First-principles data

compound; system; theory; remark; result
hydroxylated (0001) surface of α-Al2O3 with a bridging OH density of 15.3 nm⁻²; "reaction O-H* + O-MoF5* → (O)2MoF4* + HF (later ligand exchange; following O-H* + MoF6 → O-MoF5* + HF; the grafted Mo is bonded to one O of the surface), 1.37 nm² cell"; transition-state theory on r2SCAN+rVV10; "this method missed its lab check on barriers; a higher saddle may lie on the way; a lower path may exist"; "log k (base 10, s⁻¹), 100 °C -5.9; log k (base 10, s⁻¹), 200 °C -2.2; log k (base 10, s⁻¹), 300 °C 0.2; log k (base 10, s⁻¹), 400 °C 1.9"
clean InP(110); "reaction PH2C(CH3)3(g) → PHC(CH3)3* + H* (dissociative adsorption; PHC(CH3)3 goes to the In atom and H to the P atom) at two top atoms that surface each other across a trough (bare In and bare P), 1.47 nm² cell"; transition-state theory on RPBE//r2SCAN+rVV10; r2SCAN+rVV10 missed its lab check on barriers; "base-10 log of the elementary-step rate constant, in s⁻¹, from the adsorbed initial state at 400 °C 8.5; base-10 log of the elementary-step rate constant, in s⁻¹, from the adsorbed initial state at 550 °C 9.3; base-10 log of the elementary-step rate constant, in s⁻¹, from the adsorbed initial state at 700 °C 9.8"
otherwise bare Si(001)-(2×1) strained +3.0% in plane; reaction H* + H* → H2(g) (recombinative desorption) at the two atoms of one dimer (Si-H and Si-H), 2.51 nm² cell; transition-state theory on r2SCAN+rVV10; this method missed its lab check on barriers; "log k (base 10, s⁻¹), 400 °C -4.6; log k (base 10, s⁻¹), 600 °C -0.5; log k (base 10, s⁻¹), 800 °C 2.2; log k (base 10, s⁻¹), 1000 °C 4.0"
hydrogen-covered Si(001)-(2×1) surface, apart from the reaction site, with one germanium atom directly underneath that site; reaction Si2H6(g) → SiH3* + SiH3* (dissociative adsorption) at the two atoms of one dimer (bare Si and bare Si), 2.36 nm² cell; transition-state theory on r2SCAN+rVV10; this method missed its lab check on barriers; "log10[k(800 °C)/s⁻¹], starting from the adsorbed state 10.1; log10[k(1000 °C)/s⁻¹], starting from the adsorbed state 10.4"
α-cristobalite SiO2(101) with 4.9 Q3 silanols per nm²; "etch step (*CH2)(*O)2SiF + HF(g) + H2O(g) → (*O)2SiF2 + *CH3 + H2O(g) (HF breaking the Si-C back bond, with H2O as the proton's relay; CH2 in place of one of the site's O neighbours), 1.63 nm² cell"; transition-state theory on RPBE//r2SCAN+rVV10; r2SCAN+rVV10 missed its lab check on barriers; "log10 of the kinetic constant in s⁻¹ for the adsorbed molecule passing over the barrier at 25 °C -31.1; log10 of the kinetic constant in s⁻¹ for the adsorbed molecule passing over the barrier at 250 °C -12.8; log10 of the kinetic constant in s⁻¹ for the adsorbed molecule passing over the barrier at 600 °C -3.0"
otherwise H-covered Si(001)-2×1, with one Ga atom in the nearest like top site that isn't bonded to the site; reaction Si2H6(g) → SiH3* + SiH3* (dissociative adsorption) at the two atoms of one dimer (bare Si and bare Si), no H on Ga, 2.36 nm² cell; transition-state theory on HSE06-D3(BJ)//r2SCAN+rVV10; r2SCAN+rVV10 missed its lab check on barriers; "log10[k(800 °C)/s⁻¹], starting from the adsorbed state 9.2; log10[k(1000 °C)/s⁻¹], starting from the adsorbed state 9.7"
hydroxylated β-Ga2O3(010) surface (5.8 terminal OH nm⁻², 5.8 bridging OH nm⁻²); "reaction O-H* + InMe2(dmp) → O-InMe(dmp)* + CH4 (first ligand exchange; dmp = 3-dimethylaminopropyl), 1.37 nm² cell"; transition-state theory on HSE06-D3(BJ)//r2SCAN+rVV10; "r2SCAN+rVV10 missed its lab check on barriers; a higher saddle may lie on the way; a lower path may exist"; "log10[k(100 °C)/s⁻¹], starting from the adsorbed state 3.1; log10[k(200 °C)/s⁻¹], starting from the adsorbed state 5.0; log10[k(300 °C)/s⁻¹], starting from the adsorbed state 6.2; log10[k(400 °C)/s⁻¹], starting from the adsorbed state 7.1"
Pt(111) at a terrace loading of 8.4 F/nm²; etch step *PtF4 + *F → PtF5(g) (the Pt is an adatom, and takes F from the terrace), 1.07 nm² cell; transition-state theory on RPBE//r2SCAN+rVV10; "not checked against measurements; a higher saddle may lie on the way; its electronic state is in doubt; the products lie above the transition state"; "base-10 logarithm of the rate constant over the barrier, in s⁻¹, at 25 °C 7.0; base-10 logarithm of the rate constant over the barrier, in s⁻¹, at 250 °C 9.4; base-10 logarithm of the rate constant over the barrier, in s⁻¹, at 600 °C 10.7"